Calculated properties

We ran scalar-relativistic r2SCAN on a two-atom system of uncharged Cr and Ni in free space (for the lowest state found, signed by the polarity of the nickel end) and found that its dipole moment at a separation of 0.25 Å is -0.55 D, its dipole moment at a separation of 0.3 Å is 0.41 D, its dipole moment at a separation of 0.35 Å is -1.77 D, its dipole moment at a separation of 0.4 Å is -2.87 D, its dipole moment at a separation of 0.45 Å is -2.40 D and its dipole moment at a separation of 0.5 Å is -2.58 D.